AgCrMn3O8 [C2/m, no. 12] by PBEsol => mean distance between the silver site and the 6 closest atoms 2.494 Å